Computed values

Task: estimate the r²SCAN result for N at the coincidence boundary between Mo (110) and Ru (0001) (most stable site, 1 solute atom per 1.05 nm² of interface area, commensurate at 15:16 surface cells, rotation 24.7°, ε(Ru) = 3% and 0.9%) (remark: an idealized interface, with no sites tried inside the Ru).
Answer: distance from the N solute to the nearest Mo atom 1.97 Å, QTAIM charge of the N solute -1.55 e and V_Voronoi of the N solute 9.4 Å³